{"formula": "N loss from adsorbed N2O to give NO* and N* on Ir(111) after preadsorption of 1.9 C5H5 per nm²", "case": "lateral cell area: 1.61 nm²", "xc": "harmonic transition-state theory on rev-vdW-DF2", "remark": "this method missed its lab check on clean surfaces' barriers; the layer has a lower arrangement that the search missed; the barrier may be too high, as the path starts above the reactants' lowest state; counts from the reactant's rearranged layer; the top may be too high, as its layer is in a higher form than the reactant's", "log10 of the backward rate constant in s⁻¹ (300 °C, per site at unit coverages)": -1.8, "log10 of the reaction probability per collision from the gas (300 °C, if the layer doesn't block it)": -1.8}